Computed values

HSE06 hybrid DFT run on tetragonal HfHg3Mn2 (No. 123) finished: formation energy per atom = -0.07 eV atom⁻¹
r²SCAN+rVV10+SOC run on SrAg2Pb2 (P4/nmm) finished: formation energy per atom = -0.26 eV atom⁻¹
r²SCAN+D3(BJ)-ATM run on C5H5Cl3Zr (P21/m), at 1.5 GPa finished: calculated E_g (direct) = 3.684 eV
r2SCAN meta-GGA run on monoclinic BiPd8Zn2 (No. 12) finished: formation energy per atom = -0.33 eV atom⁻¹
PET-MAD-S 1.6 (machine-learned potential) run on Ba2Ag4CuGe3 (P-4m2) finished: formation energy per atom = -0.25 eV atom⁻¹
HSE06 hybrid DFT run on monoclinic S2Se2V5 (No. 12), +1.2% (001) biaxial strain finished: average volume per atom = 14.7 A^3/atom
HSE06 hybrid DFT run on rhombohedral In3O7V (No. 160), +1% (0001) biaxial strain finished: out-of-plane strain ε_⊥ for the (0001) orientation = -1.091 %
GGA-PBEsol run on monoclinic GaI3Na2 (No. 15) finished: formation energy per atom = -1.08 eV atom⁻¹
MACE-MPA-0 (machine-learned potential) run on tetragonal FeIn2Rh4Zn (No. 123) finished: elastic tensor component C44 = 88.10 GPa, Poisson's ratio ν_H in the Hill approximation = 0.344, longitudinal acoustic velocity (polycrystalline average) = 4.816 km/s, polycrystalline transverse sound velocity = 2.346 km/s, Debye temperature derived from elastic moduli = 315.2 K
TASK run on ScAl3N4 (Amm2), Amm2 order finished: median of the optical transition energies = 8.944 eV
r2SCAN meta-GGA run on monoclinic HgPb2S2Te (No. 8) finished: electron effective mass m* = 0.28 mₑ
r2SCAN meta-GGA run on Mg3CdPbO6 (R3m) finished: ρ = 5.365 g/cc, mean NN distance = 2.016 Å, unit-cell parameter a = 3.512 Å, length of lattice vector c = 42.48 Å, mean distance d_avg of the 5 nearest atoms from the Pb site = 2.155 Å
GGA-PBEsol run on RePd2Co (I4/mmm), on the lattice of MnPd2Co finished: net spin moment = 0.10 μB/atom
r2SCAN meta-GGA run on tetragonal GeIn2S4 (No. 119), at 4 GPa finished: (V − V_0)/V_0 = -5.558 %
GGA-PBEsol run on tetragonal AgH3K (No. 139) finished: average volume per atom = 12.5 A^3/atom
r2SCAN meta-GGA run on Y2AuCd (Fm-3m) (remark: without LO-TO splitting) finished: highest phonon wavenumber at q = 0 (without LO–TO splitting) = 148 cm^-1
SevenNet-0 (machine-learned potential) run on tetragonal NiPt9Ta2 (No. 123) finished: bulk modulus = 237 GPa
r2SCAN meta-GGA run on rhombohedral BrPPbSr (No. 160), +1.5% axial strain along [1-100] at fixed cross-section finished: harmonic average of the effective mass of holes over crystal directions = 0.850 mₑ
optPBE-vdW run on monoclinic Se4SnZr (No. 10) finished: electronic density of states near the Fermi level (within about 0.2 eV) = 0.265 states/eV per atom
r2SCAN meta-GGA run on hexagonal Hg3S2Se (No. 186) finished: ρ = 7.544 g/cc, unit-cell parameter a = 4.256 Å
vdW-DF2 run on monoclinic FeSi (iron monosilicide) (No. 14), [100] axis strained uniaxially by +1.6% finished: net spin moment = 0.42 μB/atom [experiment: unstrained FeSi (phase not stated): saturation moment per atom 0.1 μB (5 K, disordered alloy, per Fe atom, magnetisation measurements)]
HSE06 hybrid DFT run on tetragonal VGe2 (vanadium digermanide) (No. 139) (remark: doubtful: it includes the strain energy of another functional's geometry) finished: formation energy per atom = -0.13 eV atom⁻¹
GGA-PBEsol run on chalcopyrite zinc silicon arsenide (No. 122) finished: average volume per atom = 21.4 A^3/atom
LAK run on monoclinic Fe2Ni3Pd3 (No. 6) finished: electronic density of states near the Fermi level (within about 0.2 eV) = 0.650 states/eV per atom, DOS spin polarization near E_F = -62.31 %, highest spin moment of any atom = 3.078 Bohr magnetons
r²SCAN+D3(BJ) run on monoclinic PtS6V2 (No. 12), at 6 GPa finished: unit-cell parameter a = 11.03 Å, lattice constant b = 3.006 Å, length of lattice vector c = 9.306 Å, ρ = 5.720 g/cc, mean NN distance = 2.324 Å, shortest V–neighbor distance in the first coordination shell = 2.331 Å
r2SCAN meta-GGA run on trigonal K2NaO9Ta3 (No. 164) finished: formation energy per atom = -2.94 eV atom⁻¹
GGA-PBEsol run on tetragonal OSr2Te (No. 129) finished: bulk modulus = 47 GPa
DD-PBE0 run on 36H-silicon carbide (No. 156), -2.25% (0001) biaxial strain (remark: doubtful: the cell may not be fully relaxed) finished: calculated band gap E_g = 2.59 eV [experiment: unstrained SiC (4H, P63mc): band gap 3.25 eV (298 K)]
SOGGA run on MoCo5 (Cmmm) finished: electronic density of states near the Fermi level (within about 0.2 eV) = 1.293 states/eV per atom, DOS spin polarization near E_F = -27.67 %, highest spin moment of any atom = 1.160 Bohr magnetons
GGA-PBEsol run on tetragonal CdLi2SiTe4 (No. 121), -2.25% axial strain along [001] at fixed cross-section finished: elastic strain energy = 1.713 meV/atom, uniaxial stress σ (positive in tension) = -0.822 GPa
MACE-MPA-0 (machine-learned potential) run on trigonal CMo2N3Nb2 (No. 156), [0001] axis strained uniaxially by -2.4% finished: elastic strain energy = 9.980 meV/atom, uniaxial stress σ (positive in tension) = -12.41 GPa
BLYP run on orthorhombic HfNZr2 (No. 65) finished: calculated band gap E_g = 0.00 eV